Calculated properties

PET-OMat-S (machine-learned potential) predicts that 4H-SiC has an energy per atom referenced to the P3m1 structure of 0.97 meV atom⁻¹.